DFT results

Within r2SCAN meta-GGA, Bi(Zn) in ZnSe is found to have a Bader charge of the Bi atom (defect charge +1) of 1.11 e.

Within r2SCAN+rVV10, Bi(Se) in cristobalite-like GeSe2 [I-42d, No. 122] is found to have a Bader charge of the Bi atom (defect charge +1) of 0.79 e, a Bader charge of the Bi atom (defect charge 0) of 0.47 e and a Bader charge of the Bi atom (defect charge -1) of 0.38 e.